Calculated properties

- O-vacancy defect near the interface of an amorphous HfO$_{2}$ film on amorphous Al$_{2}$O$_{3}$, site in the amorphous Al$_{2}$O$_{3}$ film, 5.0 Å off interface 1, CN = 3 (Al): hybrid DFT (HSE06) (remark: one site in one model) net spin moment, q = 0 0.00 μ_B, nearest Al–Al spacing across the vacancy for q = 0 2.82 angstrom